Computed values

DD-PBE0 on HSE06 geometries predicts that Cr substituting for Al (CrAl) in w-aluminium nitride (charge +2, spin 1/2, about Cs symmetry, nucleus: N with 1 Cr at 1.80 Å and 3 Al at 1.97 to 1.99 Å, 1.8 Å from the atom with the most spin, mean of 2 alike) has an isotropic hyperfine parameter A_iso of ¹⁴N of -4.47 MHz, a ¹⁴N anisotropic hyperfine constant b (A∥ = a + 2b) of 2.58 MHz, a CQ(¹⁴N) of -1.00 MHz and a N↑ − N↓ in the atom's Voronoi cell of -0.021 electrons.
DD-PBE0 on HSE06 geometries predicts that Al substituting for Si adjacent to B substituting for Si (AlSi–BSi) in sinoite (disilicon dinitride oxide) (charge +1, spin 3/2, about C1 symmetry, nucleus: N with 1 B at 1.59 Å, 1 Si at 1.78 Å and 1 Al at 1.89 Å, with the most spin) has an isotropic hyperfine parameter A_iso of ¹⁴N of 10.2 MHz, a ¹⁴N anisotropic hyperfine constant b (A∥ = a + 2b) of 13.3 MHz, a CQ(¹⁴N) of 4.77 MHz and a N↑ − N↓ in the atom's Voronoi cell of 0.853 electrons.
DD-PBE0 on HSE06 geometries predicts that N on the B site adjacent to a vacant B site (NB–VB) in h-boron nitride (space group P63/mmc) (at the measured lattice, charge 0, spin 1/2, about Cs symmetry, nucleus: N with 2 B at 1.39 Å, with the most spin) has an isotropic hyperfine parameter A_iso of ¹⁴N of 108 MHz, a ¹⁴N anisotropic hyperfine constant b (A∥ = a + 2b) of 25.1 MHz, a CQ(¹⁴N) of 1.34 MHz and a N↑ − N↓ in the atom's Voronoi cell of 0.510 electrons.
r2SCAN on HSE06 geometries predicts that Cd substituting for Ga adjacent to Mn substituting for Ga (CdGa–MnGa) in hexagonal gallium(III) nitride (charge +1, spin 1, about Cs symmetry, nucleus: N with 1 Mn at 1.74 Å, 2 Ga at 2.01 Å and 1 Cd at 2.28 Å, 1.74 Å from the atom with the most spin) (remark: in a test radical the isotropic part was over 25% off the all-electron value) has an isotropic hyperfine parameter A_iso of ¹⁴N of -1.37 MHz and a ¹⁴N anisotropic hyperfine constant b (A∥ = a + 2b) of -1.73 MHz.
r2SCAN on HSE06 geometries predicts that Hf substituting for Si adjacent to an O interstitial (Hf_{Si}–O_{i}) in β-trisilicon tetranitride (charge -1, spin 1/2, about C1 symmetry, nucleus: N with 2 Si at 1.68 to 1.69 Å and 1 Hf at 2.02 Å, 2.63 Å from the atom with the most spin) (remark: this charge is never the stable one; in a test radical the isotropic part was over 25% off the all-electron value) has an isotropic hyperfine parameter A_iso of ¹⁴N of 0.96 MHz and a ¹⁴N anisotropic hyperfine constant b (A∥ = a + 2b) of 0.73 MHz.